Simulation summary

HSE predicts that a neutral Pt-on-Y antisite in YRhPt2 (P4/mmm) (32-atom cell, from the pure elements) (remark: doubtful: it includes the strain energy of another functional's geometry) has an E_form of 4.26 eV. HSE predicts that the HfV₃In₂C₂ (112̄0) surface (P3m1) (6.1 Å thick layer) (remark: doubtful: it includes the strain energy of another functional's geometry) has a surface energy of 2.11 J m⁻². rev-vdW-DF2 gives In₂Ga₂S₃Se (Cm) (remark: without LO-TO splitting) a highest Γ-point phonon frequency of 320 cm^-1. HSE gives the MgSc₄PdCu₂ (112̄0) surface (R3̄m) (11.7 Å thick layer) a DOS near E_F (about ±0.2 eV) of 0.638 states/eV per atom. TASK predicts that a neutral O monovacancy (V_O) in CdO (Pm3̄n) (periodic cell with 24 atoms) has a strong-absorption edge at α = 10 × 10⁴ cm⁻¹ of 2.126 eV, a R(589 nm) of 21.47 %, a real refractive index (589 nm) of 2.658, an imaginary part of the refractive index at 589 nm of 0.397, a real refractive index (193 nm) of 1.440 and an imaginary part of the refractive index at 193 nm of 0.377. GGA-PBEsol gives BiScO3 (R3c) a ρ_calc of 7.420 g/cm^3, an average nearest-neighbor distance ⟨d_NN⟩ of 2.106 Å, an a-axis lattice constant of 5.718 Å, a unit-cell parameter c of 14.32 Å and an average distance from Sc to its 6 nearest neighbors of 2.117 Å. HSE gives the InAl₂P₂Sb (100) surface (I4̄m2) (8.2 Å thick layer) a surface energy of 0.68 J m⁻². GGA-PBEsol predicts that Au incorporated on the Pt sublattice (Au_Pt) in ZrTi₂PtSi₄ (Pm) (on 1 of 4 sublattice sites) has a DOS near E_F (about ±0.4 eV) of 0.584 states/eV per atom. r²SCAN gives a film, in (001) orientation, of Ni₃P (ca. 10 Å thick) a workfunction of 4.11 eV. r²SCAN gives the CdHgZn₂Te₄ (010) surface (Cm) (11.1 Å thick layer) a surface energy of 0.20 J m⁻². HSE gives F incorporated on the Cl sublattice (F_Cl) in a sheet of ZrSe₂Cl₂ (dopant: F, 25%) an a-axis lattice constant of 6.331 Å, a cell parameter along the b axis of 12.04 Å, an out-of-plane distance between the outermost atoms of 4.255 Å, a mean distance between the dopant and its 2 nearest neighbours of 2.173 Å and a ΔA_atom/A_atom of -4.685 %. r²SCAN gives VMoC (P3m1) a volume of 11.6 Å3/atom. r²SCAN gives the IrPt (001) surface (I4₁/amd) (3.9 Å thick layer) a workfunction of 5.84 eV. GGA-PBEsol gives a film, in (100) orientation, of Ba₃Al₂GeSi (slab thickness of about 11 Å, indexed in the ordered cell, Al atoms nearest the surface replaced with Mg) a workfunction of 2.97 eV. GGA-PBEsol gives Hf₂Zr₃Ti₅Zn₁₀ (I4mm) a DOS near E_F (about ±0.4 eV) of 0.630 states/eV per atom and a formation energy referenced to the P4/mmm phases of HfZr₄Zn₅ and HfTi₄Zn₅ of 9.698 meV atom⁻¹. r²SCAN gives the Zr₃IrRh₂Zn₃ (101̄0) surface (P6̄2m) (12.6 Å thick layer) a workfunction of 3.87 eV. HSE predicts that Ge incorporated on the Ga sublattice (Ge_Ga) in NiGaF₆ (R3̄) (on 1 of 4 sublattice sites) has a DOS near E_F (about ±0.4 eV) of 0.001 states/eV per atom, a M_tot per cell of 5 Bohr magnetons and a maximum local spin moment of 1.809 Bohr magnetons. DFT-LDA predicts that the Pb₂SnS₃ (010) surface (Imm2) (8.8 Å thick layer) has an electron affinity (EA) of 3.63 eV. HSE predicts that the Ir₃ZnGa₂ (110) surface (P4/mmm) (8.5 Å thick layer) has a calculated E_g of 0.00 eV. r²SCAN predicts that a neutral Sr monovacancy (V_Sr) in SrB₂PbO₆ (R3̄) (periodic cell with 40 atoms) has a M_tot per cell of 2 Bohr magnetons and a maximum local spin moment of 0.136 Bohr magnetons. GGA-PBEsol predicts that the CaNi₃Sb₂ (100) surface (C2/m) (7.1 Å thick layer) has a surface energy of 1.18 J m⁻². GGA-PBEsol gives La₃Pt₂NiIn₃ (P6̄2m) a volume of 22.6 Å3/atom. GGA-PBEsol predicts that Gd substituting for Ti in cubic SrTiO3 (Pm-3m) (7.14% Gd) has an a-axis lattice constant of 3.920 Å, a mean distance between the dopant and its 6 nearest neighbours of 2.166 Å and an atomic volume change ΔΩ/Ω_0 of 2.269 %. HLE16 gives CdZn₃S₃Se (P3m1) a calculated widest gap in the density of states around E_F of 2.083 eV and a calculated HOMO-LUMO energy gap ΔE_HL of 2.083 eV.